HSE06+D3(BJ) gives neutral V_Nb in monoclinic Nb2WS5Se (space group Cm) (36-atom cell) a mean density of states in a window of roughly ±0.4 eV centred on E_F of 0.391 states/eV per atom. HSE06 hybrid DFT predicts that the (010) surface of LaPd2Sn2 (space group C2/m) (10.2 Å film) (remark: doubtful: it includes the strain energy of another functional's geometry) has a surface energy γ of 1.17 J m-2.